O vacancy with added N near the interface of monoclinic HfO$_2$(001) on amorphous SiO$_2$, d = 5.9 Å from interface 1 into m-HfO$_2$ by HSE06 (remark: one site in one model; not checked against measurements) => energy required to remove the N atom to a free neutral atom at fixed defect charge +2 1.97 eV, energy required to remove the N atom to a free neutral atom at fixed defect charge +1 4.01 eV, energy required to remove the N atom to a free neutral atom at fixed defect charge 0 5.95 eV, energy required to remove the N atom to a free neutral atom at fixed defect charge -1 9.28 eV, binding energy (positive if bound) relative to a free N atom (Fermi level at mid-gap of monoclinic HfO2) 4.76 eV, binding energy (positive if bound) relative to a free N atom (Fermi level at the CBM of monoclinic HfO2) 9.16 eV